{"formula": "NH₃* on PhEt-covered Ru(10-15) (1.8 PhEt nm⁻²)", "case": "1.69 nm² cell, PhEt: ethylbenzene", "xc": "optB88-vdW//rev-vdW-DF2", "remark": "the same calculation in rev-vdW-DF2 missed its lab check on clean surfaces", "adsorption energy (negative if bound) [eV]": -0.95}